DFT results

Calculations on Al$_{2}$NP in #156 with vdW-DF2 yield a stiffness matrix element C33 of 230.4 GPa, a stiffness matrix element C44 of 56.20 GPa, a VRH Poisson's ratio of 0.241, a Vickers hardness (empirical model) of 9.642 GPa, a longitudinal sound velocity v$_{l}$ (polycrystalline) of 8.500 km s⁻¹ and a S-wave velocity of the polycrystalline material of 4.968 km s⁻¹. With DFT (r2SCAN), we obtain for Y$_{2}$Si$_{3}$N$_{6}$ in #12 a maximum zone-centre phonon frequency ω$_{max}$ of the modelled cell of 991.4 cm⁻¹. Calculations on Sn3C2Ge in Imm2 with DFT (r2SCAN) yield a volume per atom of 20 Å3/atom. Calculations on B33 ZrPd with DFT-PBEsol yield a mean density of states in a window of roughly ±0.2 eV centred on E$_{F}$ of 0.778 states/eV per atom, an average Fermi velocity of 2.610 10⁵ m/s, an unscreened plasma energy averaged over polarisation directions of 3.327 eV and a ⟨ρλ⟩ (orientational average) of 17.20 10⁻¹⁶ Ω m². With hybrid DFT (HSE06), we obtain for FeCuC$_{5}$N$_{6}$O in #107 (-2.4% (001) biaxial strain) a volume per atom of 19 Å3/atom. With PET-OMAD-S (machine-learned potential), we obtain for AgIn$_{2}$Au in #107 a volume per atom of 21 Å3/atom. Calculations on InGaTe$_{2}$ in #140 (uniaxial strain ε = -0.5% along [100]) with DFT (r2SCAN) (remark: doubtful: differences from other cells or methods may come from unequal k-meshes, smearings or other settings; without LO-TO splitting) yield a maximum zone-center phonon frequency (no LO-TO splitting) of 229 cm⁻¹. With hybrid DFT (HSE06), we obtain for Li$_{4}$RaSb$_{2}$ in #166 (remark: without LO-TO splitting) a maximum zone-center phonon frequency (no LO-TO splitting) of 361 cm⁻¹. With DFT-PBEsol, we obtain for LiInSSe in #24 (+3% uniaxial deformation along [100], cell otherwise fixed) an E$_{strained}$ − E$_{unstrained}$ of 2.859 meV/atom and a longitudinal stress in uniaxial tension (+) or compression (−) of 1.258 GPa. With DFT-PBEsol, we obtain for Ba$_{3}$CaTe$_{4}$ in #65 a lowest zone-center optical phonon frequency (negative if imaginary) of 41.53 cm⁻¹, a relative permittivity ε$_{r}$ (electronic contribution, averaged over directions) of 6.472 and a polarization-averaged long-wavelength refractive index of 2.544. With r2SCAN+D3(BJ)-ATM, we obtain for Ta$_{3}$Nb$_{3}$Pt$_{2}$ in #25 a heat of formation of -0.5 eV per atom. Calculations on RbLiSe in #129 (lattice parameters set to KLiSe values) with HSE06@PBE yield a calculated electronic band gap of 3.7 eV. Calculations on CuNi$_{2}$Co$_{3}$ in #123 with r2SCAN+rVV10 yield a magnetic moment of 1.2 μ_B/atom. Calculations on Rb$_{2}$TlAsO$_{4}$ in #44 with hybrid DFT (HSE06) yield a calculated electronic band gap of 4.9 eV. Calculations on Cs$_{2}$VMnF$_{6}$ in #225 (lattice parameters set to Rb$_{2}$VMnF$_{6}$ values) with DFT (r2SCAN) yield a magnetic moment of 0.2 μ_B/atom. Calculations on CdZn$_{2}$S$_{3}$ in #119 (-1.5% (001) biaxial strain) with DFT (r2SCAN) yield an E$_{strained}$ − E$_{unstrained}$ of 2.649 meV/atom and an average in-plane stress (tensile positive) of -1.182 GPa. Calculations on Ta$_{4}$GaC$_{2}$As in #187 (lattice parameters set to Ta$_{4}$SnC$_{2}$As values) with DFT-PBEsol yield a mean density of states in a window of roughly ±0.2 eV centred on E$_{F}$ of 0.345 states/eV per atom. With LDA (VWN), we obtain for TaBS in #166 (lattice parameters set to TaBSe values) a mean density of states in a window of roughly ±0.2 eV centred on E$_{F}$ of 0.161 states/eV per atom. With PET-MAD-S 1.6 (machine-learned potential), we obtain for ZrTi$_{3}$Ag$_{4}$In$_{4}$ in #215 a volume per atom of 21 Å3/atom. Calculations on Ga$_{3}$AlN$_{2}$As$_{2}$ in #35 with PET-OMAD-S (machine-learned potential) yield a volume per atom of 16 Å3/atom. With hybrid DFT (HSE06), we obtain for InGa$_{5}$AlSb$_{7}$ in #160 a calculated electronic band gap of 0.6 eV. With hybrid DFT (HSE06), we obtain for KTlI$_{2}$ in #160 (+4.5% uniaxial deformation along [11$\bar{2}$0], cell otherwise fixed) a calculated lowest direct band-gap energy E$_{dir}$ of 3.621 eV, an E$_{strained}$ − E$_{unstrained}$ of 4.568 meV/atom and a longitudinal stress in uniaxial tension (+) or compression (−) of 0.691 GPa. With MS0, we obtain for Ta$_{3}$Mo$_{2}$WB$_{6}$ in #5 a mean density of states in a window of roughly ±0.4 eV centred on E$_{F}$ of 0.329 states/eV per atom and a mixing enthalpy with respect to Amm2 TaMoB$_{2}$ and Amm2 TaWB$_{2}$ of -1.382 meV/atom. Calculations on RbCuO in I4/mmm with DFT (r2SCAN) (remark: without LO-TO splitting) yield a maximum zone-center phonon frequency (no LO-TO splitting) of 606 cm⁻¹. With DFT-PBEsol, we obtain for Ga$_{5}$NP$_{4}$ in #82 a harmonic average of the effective mass of holes over crystal directions of 0.249 m_e, a Hill-averaged shear modulus G$_{H}$ of 58.80 GPa, a Young's modulus (Voigt–Reuss–Hill average) of 147.0 GPa, a stiffness matrix element C11 of 164.4 GPa and a stiffness matrix element C12 of 57.78 GPa. Calculations on TiTe$_{3}$ in #11 with r2SCAN+D3(BJ)-ATM yield a heat of formation of -0.6 eV per atom. With DFT (r2SCAN), we obtain for Ge$_{2}$BiAsSe$_{5}$ in #8 (remark: doubtful: the gap is so narrow that the bands may be inverted) a harmonic average of the effective mass of holes over crystal directions of 0.236 m_e. With DFT (r2SCAN), we obtain for Ta4Nb4MnFe in Cmmm (+0.8% uniaxial strain along [010]) (remark: without LO-TO splitting) a maximum zone-center phonon frequency (no LO-TO splitting) of 261 cm⁻¹. Calculations on FeNi$_{3}$Al$_{4}$ in #123 (-2.4% (100) biaxial strain) with DFT (LDA) yield a mean density of states in a window of roughly ±0.2 eV centred on E$_{F}$ of 0.625 states/eV per atom. With DFT (LDA), we obtain for Sn$_{2}$Zn$_{2}$SeTe$_{3}$ in #160 a mean density of states in a window of roughly ±0.2 eV centred on E$_{F}$ of 0.092 states/eV per atom. With hybrid DFT (HSE06), we obtain for Ba$_{2}$YZrO$_{6}$ in #12 (-1.2% (001) biaxial strain) a mean density of states in a window of roughly ±0.2 eV centred on E$_{F}$ of 0.707 states/eV per atom, an E$_{strained}$ − E$_{unstrained}$ of 2.536 meV/atom and an average in-plane stress (tensile positive) of -2.217 GPa. Calculations on Ga3AsBi2 in I-4m2 with BEEF-vdW yield a mean density of states in a window of roughly ±0.2 eV centred on E$_{F}$ of 0.121 states/eV per atom.